- orthorhombic Cs1 Hf1 Li1 Se3 (Cmcm, No. 63): r2SCAN+rVV10 strongest infrared line 87 cm⁻¹, strength of the strongest infrared line 627 km/mol per formula unit, strength per volume of all the infrared lines 10.79 km/mol per Å³, share of the strongest infrared line in the strength of all 36 %, highest vibration at Γ, without the longitudinal shift 457 cm⁻¹
- cubic perovskite CsCaF3 (Pm-3m): r²SCAN strongest infrared line 369 cm⁻¹, strength of the strongest infrared line 658 km/mol per formula unit, strength per volume of all the infrared lines 12.95 km/mol per Å³, share of the strongest infrared line in the strength of all 55 %, highest vibration at Γ, without the longitudinal shift 369 cm⁻¹